{"compound": "first transition state in the aqueous cleavage of the Si-N bond of Si(NH2)2F-NHSiH3 (a cluster model of silicon nitride) by HF with H3PO4", "system": "3 further explicit waters, etchant at 1 mol/L, its parts already together, associative path; at this point: Si-F forms", "method": "B3LYP-D4/C-PCM", "r(Si–N_leaving) [Å]": 1.676, "imaginary frequency (absolute value) [cm^-1]": 61, "bond-forming Si–F distance [Å]": 3.066, "angle between the forming bond and the leaving-group bond [deg]": 64}
{"compound": "third intermediate in the aqueous cleavage of the Si-N bond of SiF3-N(SiH3)2 (a cluster model of silicon nitride) by HF", "system": "3 further explicit waters, etchant at 1 mol/L, associative path; at this point: adduct", "method": "B3LYP-D4/C-PCM", "r(Si–N_leaving) [Å]": 2.015, "new Si–O bond length [Å]": 1.837, "angle of the new bond relative to the bond to the leaving group [deg]": 86}
{"compound": "third transition state in the aqueous cleavage of the Si-N bond of Si(NH2)3-N(SiH3)2 (a cluster model of silicon nitride) by water (helped by H2PO4⁻)", "system": "3 further explicit waters, etchant at 1 mol/L, associative path; at this point: H transfer", "method": "B3LYP-D4/C-PCM", "r(Si–N_leaving) [Å]": 1.848, "imaginary frequency (absolute value) [cm^-1]": 983}
{"compound": "third intermediate in the aqueous cleavage of the Si-N bond of Si(NH2)F2-NH2 (a cluster model of silicon nitride) by water", "system": "3 further explicit waters, in pure water, associative path; at this point: adduct", "method": "B3LYP-D4/C-PCM", "r(Si–N_leaving) [Å]": 1.953, "new Si–O bond length [Å]": 1.676, "angle of the new bond relative to the bond to the leaving group [deg]": 86}
{"compound": "second transition structure along the aqueous pathway for HF-facilitated Si–N scission by water in silicon nitride modeled as a Si(NH2)2F-NHSiH3 cluster", "system": "3 further explicit waters, etchant at 1 mol/L, associative path; at this point: 3 H transfers", "method": "B3LYP-D4/C-PCM", "r(Si–N_leaving) [Å]": 1.727, "imaginary frequency (absolute value) [cm^-1]": 376}